{"formula": "charge-compensated Mo-doped polar orthorhombic HfO2 (Pca2_1) with Mo on 6.25% and vacancies on 3.12% of the cation sites", "case": "zero stress, one Hf29Mo2O64 special quasirandom structure (SQS)", "xc": "r2SCAN+rVV10", "effective coordination number of Mo": 5.5, "mean bond length of Mo [Å]": 1.922, "effective coordination number of Hf": 6.7, "mean bond length of Hf [Å]": 2.126, "effective coordination number of O": 3.2, "mean bond length of O [Å]": 2.104}